First-principles data

| Formula | Space group | System | Method | E_f [eV/atom] | expt. |
|---|---|---|---|---|---|
| Ag16Cu8RuO4(PO4)7 | P1 | - | DFT (r2SCAN) | -1.15 | - |
| RbFeF3 | Cmmm | - | r2SCAN+U | -2.78 | - |
| Ca4Ir6O19 | I23 | - | DFT (r2SCAN) | -1.52 | - |
| Zr35Ti36NbAl36 | R-3m | - | DFT (r2SCAN) | -0.36 | - |
| MgNi7C32O32 | R3 | spin-restricted | r2SCAN+rVV10 | -0.60 | - |
| BaGeTeO6 | P-6c2 | - | hybrid DFT (HSE06) | -1.83 | - |
| strontium monofluorophosphate | P21/c | - | hybrid DFT (HSE06) | -3.00 | - |
| Pr2PbO | P4/nmm | - | vdW-DF-cx | -1.81 | - |
| BiSbTe3 | P2/m | - | rev-vdW-DF2 | -0.17 | - |
| Ca2Pt2Ga | C2/c | - | DFT (LDA) | -1.00 | - |
| Sc2SiSe | Cmcm | - | hybrid DFT (HSE06) | -1.34 | - |
| CaEu2Zn | P4/mmm | - | r2SCAN+rVV10 | -0.15 | - |
| Ag2HgSiSeS3 | Cm | - | DFT (r2SCAN) | -0.39 | - |
| MgPtIn | Pnma | - | DFT (r2SCAN) | -0.66 | - |
| ScInS3 | Cmc21 | - | hybrid DFT (HSE06) | -1.39 | - |
| ScAsS | Pnma | - | r2SCAN+rVV10 | -1.57 | - |
| NiIr7N16 | P1 | - | HSEsol | 0.25 | - |
| Co2Ga | Pnma | - | DFT (r2SCAN) | -0.06 | - |
| FeIr3Al4 | P4/mmm | - | DFT (r2SCAN) | -0.84 | - |
| SnNb2Si(PO4)6 | R3 | - | r2SCANh | -2.54 | - |
| VNi2Ir | I-4m2 | - | DFT (r2SCAN) | -0.33 | - |
| NbWB | Cmcm | - | DFT (r2SCAN) | -0.56 | - |
| α-PbO2-type GeO2 | Pbcn | - | r2SCAN+rVV10 | -1.87 | GeO2 (phase not stated): formation enthalpy = -580 kJ/mol (298 K) |
| LiNi3O4 | P-1 | - | DFT (r2SCAN) | -1.35 | - |
| monoclinic double perovskite Sr2MnTeO6 | - | - | hybrid DFT (HSE06) | -2.18 | - |
| Ag2CdGeTe4 | I-4 | - | DFT (r2SCAN) | -0.21 | - |
| Rb2Al2Sb3 | C2/m | - | r2SCAN+rVV10 | -0.40 | - |
| Cu2ZnGeSeS3 | Cm | - | DFT (r2SCAN) | -0.53 | - |
| FeAl7Si8O28 | P1 | - | DFT (r2SCAN) | -3.05 | - |
| Ti8Mo2Rh | C2/m | - | DFT (r2SCAN) | -0.20 | - |
| ZrTiMo | Imma | - | DFT (r2SCAN) | -0.07 | - |
| Zn8In8Al7BO32 | Fmm2 | - | r2SCANh | -2.23 | - |